Within GGA-PBEsol, SnZnRuTi (I-4m2, No. 119) is found to have an average volume per atom of 15.6 Å³/atom.
Within r2SCAN+rVV10, Al3GaN3P (P3m1, No. 156) (remark: without LO-TO splitting) is found to have a maximum zone-center phonon frequency (no LO-TO splitting) of 822 1/cm.
Ag2PS4 (I-42m, No. 121) was studied in r²SCAN (remark: doubtful), where its length of lattice vector c equals 7.979 Å.
Within PET-MAD-S 1.6 (machine-learned potential), kotulskite (PdTe) (P63/mmc) (+2.4% biaxial strain in the (10-10) plane, other dimensions held) (remark: without LO-TO splitting) is found to have a maximum zone-center phonon frequency (no LO-TO splitting) of 137 1/cm.
Within r2SCAN+rVV10, TlGaAl3As5 (Imm2) is found to have an average electron effective mass of 0.08 m₀.
CdHgSnSiBi4 (I-4) was studied in MACE-MPA-0 (machine-learned potential), where its formation energy equals 0.18 eV per atom.
Within GGA-PBEsol, ordered Ge1.5Si1.5C (Cm, No. 8) is found to have a near-Fermi-level density of states (DOS, window half-width ≈ 0.2 eV) of 0.115 states/eV per atom.
Within PET-MAD-S 1.6 (machine-learned potential), Cd2Mg2Cs4As3P (Fmm2, No. 42) (remark: without LO-TO splitting) is found to have a maximum zone-center phonon frequency (no LO-TO splitting) of 264 1/cm.